At the rev-vdW-DF2 level, solid Fe(C8H7F3NOS)2 (C8H7F3NOS has SMILES Cc1nc(C=C([O-])C(F)(F)F)sc1C) (molecular crystal, space group C2/c, 4 formula units per primitive cell) shows a mean bond length ⟨d(Fe–O)⟩ of 1.907 Å, a mean bond length ⟨d(Fe–N)⟩ of 2.021 Å, a shortest F···H contact between neighbouring molecules of 2.39 Å, a shortest S···O contact between neighbouring molecules of 3.18 Å, a shortest C···H contact between neighbouring molecules of 2.76 Å and a shortest Fe···S contact between neighbouring molecules of 3.61 Å.